| Compound | Case | Theory | Remark | Result |
|---|---|---|---|---|
| the gas-phase reaction SiH3CH3 → SiH2CH3 + H | - | r2SCAN+rVV10//PBE0-D3(BJ) | not checked against measurements | reaction enthalpy at 298 K 369.0 kJ/mol |
| gas-phase reaction Mo(NMe2)4 + HF → MoF(NMe2)3 + HNMe2 | - | r2SCAN-D4//PBE0-D3(BJ) | not checked against measurements | reaction enthalpy at 298 K -50.4 kJ/mol |
| the gas-phase reaction HF + Si(O)(OSiH3)2 → SiF(OH)(OSiH3)2 | second reactant: a molecular model of a silanone, which is an Si=O; surface modeled: silica | PBE0-D3(BJ)//ωB97X-D3(BJ) | not checked against measurements | reaction enthalpy at 298 K -337.3 kJ/mol |
| the gas-phase reaction GeH3(iPr) → GeH4 + propene | - | ωB97M(2)//PBE0-D3(BJ) | not checked against measurements | reaction enthalpy at 298 K 100.1 kJ/mol |
| gas-phase reaction YMe3 + NH3 → YMe2(NH2) + CH4 | - | r2SCAN-D4//PBE0-D3(BJ) | not checked against measurements | reaction enthalpy at 298 K -123.7 kJ/mol |
| the gas-phase silylation TiCl4 + Si2H6 → Ti(SiH3)Cl3 + SiH3Cl | - | PBE0-D3(BJ)//ωB97X-D3(BJ) | not checked against measurements | reaction enthalpy at 298 K 73.0 kJ/mol |
| gas-phase reaction MoO2F → MoO2 + F | - | rev-vdW-DF2//PBE0-D3(BJ) | - | reaction enthalpy at 298 K 602.1 kJ/mol |
| gas-phase reaction PH2(NiPr2) → PH + HNiPr2 | - | r2SCAN-D4//PBE0-D3(BJ) | not checked against measurements | reaction enthalpy at 298 K 188.4 kJ/mol |
| the gas-phase ligand exchange WOCl4 + Al(CH3)3 → WO(CH3)Cl3 + Al(CH3)2Cl | - | PBE0-D3(BJ)//ωB97X-D3(BJ) | not checked against measurements | reaction enthalpy at 298 K -68.8 kJ/mol |
| the gas-phase reaction Al(C2H5)2(dmap) → Al(C2H5)(dmap) + C2H5 | dmap: 1-dimethylamino-2-propoxide | r2SCAN+rVV10//PBE0-D3(BJ) | not checked against measurements | reaction enthalpy at 298 K 305.7 kJ/mol |
| gas-phase reaction OCHNCO → NCHO + CO | - | CCSD(T)//PBE0-D3(BJ) | not checked against measurements | reaction enthalpy at 298 K 340.7 kJ/mol |
| gas-phase reaction SiF2(CH3)2 → SiF2(CH2)(CH3) + H | - | r2SCAN-D4//PBE0-D3(BJ) | not checked against measurements | reaction enthalpy at 298 K 410.3 kJ/mol |
| gas-phase silylation reaction TiI4 + SiHCl3 → Ti(SiCl3)I3 + HI | - | PBE0-D3(BJ)//ωB97X-D3(BJ) | not checked against measurements | reaction enthalpy at 298 K 140.6 kJ/mol |
| gas-phase ligand-exchange reaction ZnCl2 + Al(C2H5)3 → Zn(C2H5)Cl + Al(C2H5)2Cl | - | PW6B95-D3(BJ)//ωB97X-D3(BJ) | not checked against measurements | reaction enthalpy at 298 K -51.0 kJ/mol |
| gas-phase oxidative-addition pathway from Pt(PF3)3 + H2 to PtH2(PF3)3 | - | ωB97M-V//ωB97X-D3(BJ) | this method missed its lab check on transition metals' reaction enthalpies; the path may end in a higher isomer of the product | reaction enthalpy at 298 K -14.3 kJ/mol; Gibbs energy of reaction at 100 °C and 1 bar 31.8 kJ/mol; Gibbs energy of reaction at 200 °C and 1 bar 44.4 kJ/mol; Gibbs energy of reaction at 300 °C and 1 bar 57.1 kJ/mol; Gibbs energy of reaction at 400 °C and 1 bar 69.8 kJ/mol |
| gas-phase reaction Al(CH3CH(CH2)CH3)2(Me-amd) → AlH(CH3CH(CH2)CH3)(Me-amd) + CH3C(CH2)CH3 | Me-amd: N,N'-dimethylacetamidinate | ωB97M-V//PBE0-D3(BJ) | not checked against measurements | reaction enthalpy at 298 K 105.6 kJ/mol |